Simulation summary

| Crystal | Space group | System | Theory | Remark | Average electron effective mass [m₀] |
|---|---|---|---|---|---|
| Rb2CaZn2Se3S | Cm | - | LDA | - | 0.21 |
| Cd3HgS3Se | Cm, #8 | - | r2SCAN+D4 | - | 0.10 |
| GaAlSTeSe | P1, #1 | - | r2SCAN | - | 0.50 |
| Zn6Se5Te | P31m | - | PBEsol+D3 | - | 0.09 |
| Cd3ZnS3Te | Cm, #8 | - | HISS | - | 0.18 |
| MgCd3SeTe3 | P3m1 | - | LDA | - | 0.07 |
| HRhS2 | Pmn21 | sheet, 3 layers | r2SCAN+D3(BJ) | - | 0.24 |
| KYSiSe2S2 | P21, #4 | - | r2SCAN | doubtful | 1.32 |